Computed values

compound & space group & theory & remark & mixing enthalpy with respect to P-43m Nb2Cd3P4 and P-43m Nb2Cd3Sb4 [meV per atom] \\
\hline
Cd3 Nb2 P3 Sb1 & R3m & LAK & doubtful: it includes the strain energy of another functional's geometry & -9.025 \\